DFT results

dolomite-type SrSn(BO3)2 (space group R-3) by r2SCANh, of the electrons alone, at long wavelengths -> birefringence magnitude 0.108, refractive index (RI) 1.710